First-principles data

formula	case	theory	result
layered hexagonal (held flat) AlN with Lu on 16.7% of the cation sites	clamped to the wurtzite phase's (0001) plane at +1% biaxial strain, one quasi-random Al40Lu8N48 cell	r²SCAN+rVV10	ECN of Al 3.6; average bond length lav of Al 1.861 Å; ECN of Lu 4.6; average bond length lav of Lu 2.125 Å; ECN of N 3.5; average bond length lav of N 1.883 Å
antipolar orthorhombic (Pbca) Hf0.5Zr0.5O2 doped with 6.25 cat.% Al, charge-compensated by oxygen vacancies on 1.56% of the O sites	clamped to the polar phase's (001) plane at -1% biaxial strain, in its own lowest orientation, one quasi-random Hf15Zr15Al2O63 cell	r²SCAN+rVV10	ECN of Al 4.9; average bond length lav of Al 1.900 Å; ECN of Hf 6.8; average bond length lav of Hf 2.126 Å; ECN of Zr 6.6; average bond length lav of Zr 2.137 Å